Computed values

Compound, Symmetry, System, Functional, Remark, Result
α-quartz SiO2, P3221, "C–Ga defect pair (CSi–GaSi), charge 0, spin 1/2, about C1 symmetry, nucleus: Si with 4 O at 1.60 to 1.66 Å, 1.66 Å from the atom with the most spin", r²SCAN on HSE06 geometries, -, Voronoi atomic spin population ρ -0.006 electrons
dissociative electron attachment to gas-phase HfF2(NH2) forming NH2⁻ and HfF2, -, -, r²SCAN-D4//ωB97X-D3(BJ), not checked against measurements; the spin-orbit correction may lower a closed shell slightly too much, thermodynamic energy threshold E_thr at 0 K 4.02 eV
layered hexagonal (held flat) Al0.83Sc0.17N with compensating vacancies on 2.08% of the cation sites and compensating vacancies on 2.08% of the N sites, -, "relaxed lattice parameters and positions (zero stress), one Al39Sc8N47 SQS, no configurational averaging", PBEsol, -, a-axis length 3.362 angstrom; c 4.235 angstrom
6-atom Ni cluster on clean beta-phase Si3N4(0001), -, "lowest-energy structure found, unreacted with the surface", r²SCAN+rVV10, "this method missed its lab check; the surface is metastable, as it has a lower form", per-atom dissociation energy of the supported cluster into isolated adatoms 0.04 eV; detachment energy of one atom to an isolated adatom 0.06 eV; formation energy per atom with respect to bulk metal 0.35 eV; mean adsorption energy per atom relative to free atoms (positive = exothermic) 4.50 eV; dissociation energy into adsorbed 4-atom and 2-atom clusters -0.45 eV; dissociation energy into adsorbed 3-atom and 3-atom clusters -0.50 eV
zinc-blende GaAs, F-43m, "interstitial F, charge -1, no free-carrier scattering", PBEsol (partly with r²SCAN force constants) + T-matrix and Boltzmann transport, the same calculation in r2SCAN missed its lab check on dopants that give free carriers; the defect's scattering is probably a little low, lattice thermal conductivity (LTC) with 1 × 10^17 defects/cm^3 at room temperature 35.8 W m⁻¹ K⁻¹; lattice thermal conductivity at room temperature for a defect concentration of 1 × 10¹⁸ cm⁻³ 35.2 W m⁻¹ K⁻¹; phonon thermal conductivity at room temperature and a defect density of 1 × 10¹⁹ cm⁻³ 31.7 W m⁻¹ K⁻¹; phononic thermal conductivity at room temperature with 1 × 10²⁰ defects per cubic centimeter 21.6 W m⁻¹ K⁻¹; lattice thermal conductivity at room temperature for a defect concentration of 1 × 10²¹ cm⁻³ 9.57 W m⁻¹ K⁻¹
scission of surface-bound CHCHCHCHCHCHCC into surface-bound CHCHCHCC and CHCHCH on Cu(111), -, -, harmonic transition-state theory on rev-vdW-DF2, this method missed its lab check on barriers, "log10 of the rate constant of the forward reaction in s⁻¹ at 200 °C -1.8; log10 of the rate constant of the forward reaction in s⁻¹ at 300 °C 0.8; log10 of the rate constant of the forward reaction in s⁻¹ at 400 °C 2.6; log10 of the reverse rate constant in s⁻¹ at 300 °C, per site at unit coverages 10.5"
gas-phase dissociative ionization e⁻ + tBuCl → CH3CCl(CH2)CH3 + H⁺ + 2 e⁻, -, parent molecule: tert-butyl chloride, B2GP-PLYP-D3(BJ)//ωB97X-D3(BJ), this method's mean absolute error is over its lab check's limit, thermodynamic energy threshold E_thr at 0 K 17.79 eV
the reaction Ir(CH3C(O)CC(CH3)O)(C2H4)2* → Ir(C2H4)2* + CH3C(O)CC(CH3)O* on Ir(111), -, -, rev-vdW-DF2, this method puts whole depositions too far uphill, reaction energy at infinite separation of the adsorbed species -0.45 eV
AlN, -, "Sr-for-Al substitution (SrAl), defect charge -1, concentration 1e20 cm⁻³, carrier-phonon scattering not included", r²SCAN + T-matrix and Boltzmann transport, this method missed its lab check on dopants that give free carriers; the defect's scattering is probably a little low, "average phonon-defect relaxation rate 1/τ at 2 THz, force-constant change only 1.5 ns⁻¹; average phonon-defect relaxation rate 1/τ at 3 THz, force-constant change only 13 ns⁻¹; average phonon-defect relaxation rate 1/τ at 4 THz, force-constant change only 140 ns⁻¹; average phonon-defect relaxation rate 1/τ at 6 THz, force-constant change only 170 ns⁻¹; average phonon-defect relaxation rate 1/τ at 8 THz, force-constant change only 110 ns⁻¹; average phonon-defect relaxation rate 1/τ at 12 THz, force-constant change only 60 ns⁻¹"
BPSG with an atomic ratio B:P:Si = 3:2:14 (modeled as Si28B6P4O75), -, "reaction B-O + HF → B-F + H-O of one molecule with one B-O bond, at the top of the reaction barrier for one typical bond of 1.36 Å, first shell of 3 O around the attacked B and 1 B + 1 Si around the departing O, whose bond angle is 124°", r²SCAN+rVV10, the glass is a bond-switching model; the attacked bond doesn't fully break, imaginary vibrational frequency with the remaining glass atoms frozen 854 cm-1; B–O distance for the scissile bond (attacked to departing atom) 1.53 angstrom; internuclear distance r between the attacked boron and the fluorine of the attacking molecule 1.74 angstrom; distance between the attacking molecule's fluorine and the transferring hydrogen 1.18 angstrom; d(O_leaving–H_transferred) 1.20 angstrom
C vacancy near the SiO2/4H-SiC(0001) and (000-1) interfaces, -, "3.8 Å into the 4H-SiC from interface 1, the Si face, (0001), of 4H-SiC against SiO2, at a site bonded to 4 Si, Fermi level at the VBM of 4H-SiC, against graphite", r2SCAN, one site in one model; not checked against measurements, E_f (q = +2) 2.52 eV; E_f (q = +1) 3.49 eV; E_f (q = 0) 4.81 eV; E_f (q = -1) 6.90 eV; E_f (q = -2) 9.11 eV
gaseous NbFCl2⁺, -, "doublet, cation of: dichlorofluoroniobium", ωB97X-D3(BJ), -, charge on the Nb atom from Hirshfeld population analysis (HPA) 1.08 e; charge on the F atom from Hirshfeld population analysis (HPA) -0.14 e; Hirshfeld charge on each Cl atom 0.03 e; Hirshfeld spin population on the Nb atom 0.97; Hirshfeld spin population on the F atom 0.01; Hirshfeld spin population on each Cl atom 0.01
system of two uncharged Cs atoms in free space, -, "classical trajectories on the repulsive branch of the lowest potential curve found, at the stated c.m. energy", scalar-relativistic ωB97M-V, not checked against measurements, momentum-transfer cross section at 100 eV 7.25 Å²; momentum-transfer cross section at 300 eV 4.24 Å²; momentum-transfer cross section at 1000 eV 2.23 Å²; momentum-transfer cross section at 3000 eV 1.16 Å²
gaseous Sn(NEtMe)3⁻, -, "singlet, anion of: tris(ethylmethylamido)tin", ωB97X-D3(BJ), -, distance from central Sn to ligand N 2.127 angstrom; minimum bond angle θ(N–Sn–N) 91 deg; largest nitrogen–tin–nitrogen bond angle 102 deg
amorphous gallium-zinc oxide (5:1 Ga:Zn), -, "O atom (bonded to 3 Ga; 2.08 Å from the defect) at interstitial H (charge -1; as a hydroxyl; nearest metals Ga at 2.6 Å, Zn at 2.7 Å, Ga at 3.1 Å, Ga at 3.2 Å and Ga at 3.3 Å)", r2SCAN, "such values missed their lab check; a learned potential made the glass; metals trap two of the electrons, and in HSE06 such forms are almost never as stable as charge +1; includes a lasting rearrangement of the glass", ¹⁷O quadrupolar coupling constant C_Q 2.87 MHz; electric-field-gradient (EFG) asymmetry η 0.39
gaseous Ir(Me-amd)(cod), -, "name: (1,5-cyclooctadiene)(N,N'-dimethylacetamidinato)iridium", ωB97X-D3(BJ), -, zero-point energy correction 8.630 eV
Ge, -, Ni on a lattice site (NiGe), DD-RSH-CAM, a further charge may be stable; a charge may not be stable; this method missed its lab check, lowest value of q among the stable charge states -2 e
NiSi, Pnma, "vacancy-assisted Cu migration, Ni-site species + V_Ni pair, cell setting b < a < c, chemical-potential range cut off by elemental precipitation or spontaneous vacancies, stability against other compounds not imposed", r2SCAN, this method missed its lab check; diffusion in real samples may be far faster, diffusion activation energy at the equilibrium vacancy concentration under Ni-rich conditions 4.36 eV; diffusion activation energy at the equilibrium vacancy concentration under Si-rich conditions 3.42 eV
"amorphous mixed oxide of indium, gallium and zinc in the atomic proportions 2:2:1", -, "In atom (bonded to 6 O; 2.84 Å from the defect) at interstitial H (charge -1; as a hydroxyl; nearest metals Ga at 2.4 Å, Zn at 2.6 Å, Zn at 2.6 Å, In at 2.8 Å and Ga at 2.9 Å)", r2SCAN, "such values missed their lab check, which had only other elements; a learned potential made the glass; it may ionize in a larger cell; metals trap two of the electrons, and in HSE06 such forms are almost never as stable as charge +1", ¹¹⁵In quadrupolar coupling constant C_Q -117 MHz; electric-field-gradient (EFG) asymmetry η 0.21
Si, -, "Ge–N defect pair (Ge(Si)–N(i)), charge +1, atom: Ge with 4 Si at 2.41 to 2.53 Å, part of the defect", PBEsol ΔSCF on r²SCAN geometries, such values missed their lab check; one k-point can split like atoms by about 0.3 eV, Ge 2p XPS chemical shift vs. Ge on the Si site (q = 0) 0.39 eV
carbon incorporated at one Al lattice site 4.0 Å beneath the Al3Ta(110) surface (Al-terminated), -, carbon relaxes away from the ideal site, rev-vdW-DF2, -, C height above the topmost atoms of the clean surface -2.62 angstrom; C displacement from the ideal lattice site 1.83 angstrom; nearest-neighbor C–Ta distance 2.03 angstrom; nearest-neighbor C–Al distance 2.11 angstrom; q_Bader(C) -2.24 e; maximum host-atom displacement Δr_max 0.22 angstrom
low-density non-crystalline InGaZnO4 (mass density 5.24 g/cm³), -, "O atom (bonded to 2 In, 1 Ga and 1 Zn; to 1 In, 1 Ga and 1 Zn without the defect; 2.72 Å from the defect) at an O vacancy (charge +2; the missing O was bonded to 1 In and 2 Zn; nearest metals Zn at 2.2 Å, In at 2.4 Å, Zn at 3.0 Å, Ga at 3.1 Å and Ga at 3.2 Å)", r2SCAN, "not checked against measurements; a learned potential made the glass; without the cell's charged background, about 0.2 eV higher per unit of positive charge; with the core hole its sign may differ", initial-state O 1s core-level shift (CLS) from the mean O binding energy in the defect-free film 0.92 eV; initial-state oxygen 1s core-electron binding energy minus that of the same atom without the defect 0.98 eV
isolated neutral Ge–Sb atom pair, -, "lowest state found, E(AB) − E(A) − E(B)", scalar-relativistic r²SCAN, not checked against measurements, E_int at R = 0.3 Å 9839.6 eV; E_int at R = 0.35 Å 6634.8 eV; E_int at R = 0.4 Å 4688.2 eV; E_int at R = 0.45 Å 3310.5 eV; E_int at R = 0.5 Å 2368.1 eV; E_int at R = 0.6 Å 1314.4 eV
HBr adsorbate on a bare m-HfO2(-111) slab, -, "adsorbed as the whole molecule, 0.76 per square nanometre", HSE06-D3//r²SCAN+rVV10, "not checked against measurements; at best metastable, as a reacted form is lower in r2SCAN+rVV10", adsorption energy E_ads (negative = exothermic) -0.53 eV
gas-phase reaction AlMe3 + H2S → AlMe2(SH) + CH4, -, -, transition-state theory on ωB97M(2)//PBE0-D3(BJ), not checked against measurements; the barrier from the reactants' complex may be much higher, base-10 logarithm of the per-molecule reaction rate in s⁻¹ at 200 °C and p(co-reactant) = 100 Pa -0.6; base-10 logarithm of the per-molecule reaction rate in s⁻¹ at 300 °C and p(co-reactant) = 100 Pa 0.0; base-10 logarithm of the per-molecule reaction rate in s⁻¹ at 400 °C and p(co-reactant) = 100 Pa 0.5
amorphous gallium-zinc oxide (1:5 Ga:Zn), -, "Zn atom (neighbours O at 1.92, 1.96, 1.97 and 1.99 Å; nearest metal Zn at 2.90 Å), defect-free quenched configuration #1", HSE06 ΔSCF on r²SCAN geometries, not checked against measurements; a learned potential made the glass, Zn 2p core-level binding energy shift relative to the Zn average in the defect-free film -0.11 eV
gas-phase reaction Zn(nPr)Cl → ZnCl + nPr, -, -, a collision-limit estimate on ωB97M-V//PBE0-D3(BJ), not checked against measurements, upper bound on log10(k∞/s⁻¹) at 200 °C -13.8; upper bound on log10(k∞/s⁻¹) at 300 °C -8.1; upper bound on log10(k∞/s⁻¹) at 400 °C -4.1
reaction SiH2I2* → SiHI2* + H* on Si-terminated CoSi2(111) precovered with 4.0 (Cp) per nm², -, lateral cell area: 1.49 nm², rev-vdW-DF2, this method missed its lab check on clean surfaces' barriers, "ETS − EIS, with the adsorbed reactant as initial state 0.92 eV; apparent activation energy relative to the gas-phase reactant 0.37 eV"
dissociative electron attachment to gas-phase CHF2OCH3 forming CH3⁻ and CHF2O, -, parent molecule: difluoromethyl methyl ether, PBE0-D3(BJ)//ωB97X-D3(BJ), not checked against measurements, thermodynamic energy threshold E_thr at 0 K 3.81 eV
isolated neutral Ne–Mn atom pair, -, putative electronic ground state, scalar-relativistic r²SCAN, -, energy of the second-lowest electron configuration found relative to the lowest at r = 1.3 Å 0.08 eV; energy of the second-lowest electron configuration found relative to the lowest at r = 1.4 Å 0.58 eV
the aqueous oxidation of the Si-H bond of Si(GeH3)(SiH3)(OH)-H (a cluster model of SiGe) by peracetic acid, -, "3 further explicit waters, etchant at 1 mol/L, multistep oxidation", ωB97M-V/SMD//B3LYP-D4, "this method missed its lab check; in ωB97M-V/SMD it lies below a neighboring minimum, so is no barrier from that side", Gibbs free energy of the first transition state (Si-O bond formation and 2 H transfers) relative to the separated reactants at 25 °C 68.0 kJ/mol; free energy of the second transition state (2 hydrogen transfers) with respect to the isolated reactants at 25 °C 69.2 kJ/mol
"Ru(0001)-(2×2)-O (0.25 ML, hcp sites)", -, "reaction H2 → H* + H* (with one H going to the surface's O), slab cell with a surface area of 1.01 nm²", r²SCAN+rVV10, this method missed its lab check on barriers, ΔE‡ (from the adsorbed state) 1.27 eV; TS energy relative to separated reactants 0.56 eV